Calculations on Rh on Zn's site in wurtzite ZnO [P63mc] (charge +1, spin 1, about C3v symmetry, nucleus: Zn with 4 O at 1.94 to 2.01 Å, 2.99 Å from the atom with the most spin, mean of 3 alike) with PBEsol on HSE06 geometries (remark: the isotropic part lacks core polarization) yield a ⁶⁷Zn Fermi contact parameter a of -2.07 MHz and an axial component (A∥ − A_iso)/2 of the ⁶⁷Zn hyperfine tensor of 0.10 MHz.